{"formula": "TiCl3", "sg": "C2/c", "xc": "r2SCAN+U+rVV10", "mean Bader charge (Ti) [e]": 1.92, "mean Bader charge (Cl) [e]": -0.64}
{"formula": "tetragonal V₃W", "sg": "P4/mmm", "xc": "r2SCAN", "states at the Fermi level per eV per atom of its element (V 3d)": 1.26, "states at the Fermi level per eV per atom of its element (W 5d)": 0.44}
{"formula": "monoclinic Ce₃Si₂S₈Br", "sg": "C2/c", "xc": "r2SCAN", "net moment [μB/atom]": 0.07}
{"formula": "orthorhombic Zr₃Ir₂CuZnAl₂", "sg": "Amm2", "xc": "r2SCAN", "states at the Fermi level [per eV per atom]": 0.43}
{"formula": "orthorhombic V₆WAl", "sg": "Amm2", "xc": "r2SCAN", "magnetisation [T]": 0.065, "spin polarisation at Fermi level [%]": -17}
{"formula": "Sr3LaZn4", "sg": "P4/mmm", "xc": "r2SCAN", "plasma frequency [eV]": 3.75, "rms Fermi velocity [×10⁵ m/s]": 4.99, "resistivity times mean free path [×10⁻¹⁶ Ω m²]": 18.6, "lowest plasma frequency [eV]": 2.57, "highest plasma frequency [eV]": 4.22, "resistivity times mean free path along best axis [×10⁻¹⁶ Ω m²]": 15.1}
{"formula": "Sr3Si2As4", "sg": "C2/c", "xc": "GW (G0W0 from r2SCAN)", "theoretical band gap [eV]": 1.85}
{"formula": "monoclinic La₆SbS₅", "sg": "C2/m", "xc": "r2SCAN+rVV10", "resistivity times mean free path along worst axis [×10⁻¹⁶ Ω m²]": 23.2}
{"formula": "hexagonal GdPdHg", "sg": "P6̄2m", "xc": "r2SCAN", "shear modulus [GPa]": 26.6, "Young's modulus [GPa]": 73.0, "Poisson ratio": 0.37, "density [g/cm³]": 11.8, "hydrostatic bulk modulus [GPa]": 91.9, "universal anisotropy index": 0.52}
{"formula": "LaAu3", "sg": "Fm-3m", "xc": "r2SCAN", "states at Fermi level with spin-orbit coupling [per eV per atom]": 0.27}
{"formula": "monoclinic NbPd₂Au₂", "sg": "C2/m", "xc": "r2SCAN", "absorption of a small sphere in water (400 to 700 nm) [μm²/μm³]": 8.6, "absorption of a small sphere in water (700 to 1350 nm) [μm²/μm³]": 3.2}
{"formula": "CaPbVCl6", "sg": "P-31c", "xc": "r2SCAN+U+rVV10", "energy above hull [meV/atom]": 39, "density [g/cm³]": 3.55, "formation energy with spin-orbit coupling [eV/atom]": -1.840}